DFT results

Task: estimate the r²SCAN result for PdSc2Zn16 [R3m].
Answer: density of states at the Fermi level 0.34 per eV per atom

Task: estimate the r2SCAN shifted to the HSE06 gap result for Eu2F2S [P-3m1].
Answer: no(589 nm) 2.49 and refractive index for 589 nm light polarised parallel to the c-axis 2.52